Calculated properties

- bare (111)-oriented aluminum surface, surface Al atom (bonded to 9 Al, and to F of the adsorbate; 0.3 Å above the adsorbate-free surface's top heavy atom) beside reacted SF6 (split into F3S (with no bond to the surface) and 3 × F (on Al)), at a coverage of 0.91/nm²: r2SCAN+rVV10 (remark: other products may be lower) minimum Al–Al bond length 2.81 Å, Al-Al bond length (max) 3.01 Å, length of the Al-F bond to the adsorbed species 1.71 Å